Computed values

| Compound | Case | Method | Remark | Migration barrier of the pair of substitutional Ti and a vacancy on Cu sites (along [-101]) [eV] | Migration barrier of the pair of substitutional Ti and a vacancy on Cu sites (along [1-21]) [eV] |
|---|---|---|---|---|---|
| Ti diffusion along the coincidence interface between Cu (111) and Ru (0001) | coincidence lattice with 13:12 surface cells, θ = 16.1°, ε(Ru) = -2.7%, -2.7% | DFT-PBEsol | the same calculation in r2SCAN missed its lab check; an idealized interface | 0.79 | 0.79 |